Simulation summary

DFT-r2SCAN gives HfSnSi2O7 (space group C2, no. 5) (remark: doubtful: two programs disagree under PBEsol) an ε_s of 31.

DFT-r2SCAN gives ZnCd4S4Se (space group R3m, no. 160) (+1.2% (0001) biaxial strain) an ε_s of 9.

DFT-r2SCAN gives CuK4CsO2Se (space group P4/mmm, no. 123) (uniaxial strain ε = +1.5% along [001]) an ε_s of 8.

DFT-r2SCAN predicts that PbSrTl2Br6 (space group R3, no. 146) has an ε_s of 11.

DFT-PBEsol predicts that Mg2Sr4Sb3As (space group Cm, no. 8) (remark: doubtful) has an ε_s of 16.

r²SCAN+D4 predicts that MgO (space group R3m, no. 160) has an ε_s of 6. Measurements on MgO (phase not stated) find a static permittivity of 10 (77 K, at 10 GHz).

DFT-r2SCAN predicts that ordered Si1.5Ge1.5N4 (space group Cc, no. 9) has an ε_s of 8.

DFT-r2SCAN gives LiInCaS3 (space group C2/m, no. 12) an ε_s of 21.

DFT-PBEsol predicts that GaLaSe2 (space group P21/m, no. 11) has an ε_s of 29.

DFT-PBEsol gives Bi2Ca3Ba3SbH3 (space group R32, no. 155) (remark: doubtful) an ε_s of 20.

DFT-PBEsol predicts that Li4AgNBr2 (space group R-3m, no. 166) (cell parameters taken from NaLi4NBr2) (remark: doubtful) has an ε_s of 13.

DFT-PBEsol gives K3FrF4 (space group Cmmm, no. 65) an ε_s of 10.

DFT-PBEsol gives Na2Cs2SeTe (space group P4mm, no. 99) an ε_s of 9.

DFT-PBEsol predicts that ordered BaSe0.75Te0.25 (space group I4/mmm, no. 139) has an ε_s of 15.

DFT-r2SCAN predicts that Mg2CdHgTe4 (space group I-4) has an ε_s of 11.

DFT-r2SCAN predicts that BiTaNa2O6 (space group R3, no. 146) (P = 8 GPa) (remark: doubtful: two programs disagree under PBEsol) has an ε_s of 39.

DFT-r2SCAN gives As4SiS8 (space group F-43m, no. 216) an ε_s of 28.

DFT (LDA) predicts that Rb3RhF6 (space group R-3) has an ε_s of 6.

DFT-PBEsol predicts that 27R-SiC (-0.8% (0001) biaxial strain) has an ε_s of 11. Experiment gives unstrained SiC (phase not stated) a static permittivity of 9.7 (298 K).

DFT-PBEsol gives MgBa2SeO6 (space group Fm-3m, no. 225) (remark: doubtful) an ε_s of 17.

DFT-r2SCAN predicts that HgMgLi2F6 (space group R3, no. 146) (uniaxial strain ε = +1% along [0001]) has an ε_s of 9.

DFT-PBEsol predicts that HfMgO3 (space group R-3, no. 148) has an ε_s of 15.

DFT-r2SCAN gives SnZn2SiSbP3 (space group P1, no. 1) (remark: doubtful) an ε_s of 14.

DFT-PBEsol gives Zn2SnSiN4 (space group I-4) (+2% biaxial strain in the (001) plane, other dimensions held) an ε_s of 12.

DFT-r2SCAN predicts that GaYF6 (space group Fm-3m, no. 225) has an ε_s of 6.

DFT-PBEsol predicts that AlZn2PN4 (space group I-4, no. 82) has an ε_s of 10.

DFT-PBEsol gives NbYO4 (space group P2/c, no. 13) an ε_s of 17.

DFT-r2SCAN gives LuNaS2 (space group R-3m, no. 166) (+1.5% (0001) biaxial strain) an ε_s of 13.

DFT-r2SCAN gives paratellurite (TeO2) (-2% (110) biaxial strain) an ε_s of 23. Measurements on unstrained TeO2 (P41212) find a static permittivity of 23.4 (single crystal, 298 K).

DFT-r2SCAN gives Ba2In2O5 (space group I-42m) an ε_s of 16.

DFT-r2SCAN gives LuNaO2 (space group P63/mmc, no. 194) an ε_s of 14.

DFT-PBEsol predicts that SrGeS2 (space group Pm, no. 6) (remark: doubtful) has an ε_s of 25.